| crystal | system | method | distance from the Pt atom to its nearest neighbour, S (charge +4) [Å] | distance from the Pt atom to its nearest neighbour, S (charge +2) [Å] | distance from the Pt atom to its nearest neighbour, S (charge 0) [Å] | distance from the Pt atom to its nearest neighbour, S (charge -2) [Å] |
|---|---|---|---|---|---|---|
| stibnite Sb2S3 | platinum interstitial (Pt_i) | DD-RSH-CAM | 2.41 | 2.34 | 2.20 | 2.41 |